DFT results

Crystal & Symmetry & Case & Method & Remark & Result & experiment \\
\hline
CsNa2P & Pmmn & - & DFT (PBEsol) & - & frequency of the lowest Γ-point optical mode (negative values denote imaginary frequencies) 42.62 cm⁻¹ & - \\
Pb3Sn2SSe4 & R3m & - & DFT (r2SCAN) & - & calculated band gap 0.20 eV & - \\
CuSnZn2O4 & Imm2 & - & rev-vdW-DF2 & - & volume 15.8 Å^3/atom & - \\
strontium metatantalate & P4/mmm & - & optB88-vdW & - & calculated band gap 2.06 eV & SrTa2O6 (orthorhombic, Pnma): band gap = 4.4 eV \\
Cs2K2HgSb2 & R-3m & - & DFT (PBEsol) & doubtful & static dielectric constant κ 8.6 & - \\
TaRuCoGa & F-43m & under biaxial strain of +1% in the (111) plane & DFT (PBEsol) & - & average DOS within approximately ±0.2 eV of the Fermi level 0.523 states/eV per atom; avg. Fermi velocity v_F 2.762 10⁵ m/s; spin polarization near the Fermi level 56.29 %; maximum local spin moment 0.801 μ_B; magnetocrystalline anisotropy energy E_MCA (positive favors an easy axis) 0.008 meV per atom; MAE density (easy axis if positive) 0.096 MJ/m³ & - \\
low cristobalite (silica) & - & - & vdW-DF-cx & - & average electron effective mass 0.57 mₑ & SiO2 (amorphous): electron mass = 0.5 m_e (film, tunnelling effective mass, thermally grown thin oxide, Fowler-Nordheim tunnelling) \\
Mn4HgGaC2 & P-6m2 & NSP calculation & DFT (PBEsol) & - & volume 11.3 Å^3/atom & - \\